Calculated properties

r2SCAN gives Co_Fe (site 3 of 3) in W₂Fe₃Al₂ in R3m, no. 160 (1 in 12) (remark: doubtful) a lattice constant a of 4.057 Å, a lattice constant c of 19.68 Å, a mean distance from the doped site to its 14 nearest neighbours of 2.658 Å and a change in volume per atom of 0.528 %.